## an N dangling bond (backed by three Ga) near the interface of Si3N4 on GaN(1-100), 0.8 Å into the GaN from interface 1
HSE06 hybrid DFT results
remark: one site in one model; shallow levels aren't counted; the carrier is trapped on other atoms nearby
charge state with minimum formation energy at the GaN VBM: 1 e
q (EF at GaN CBM): -1 e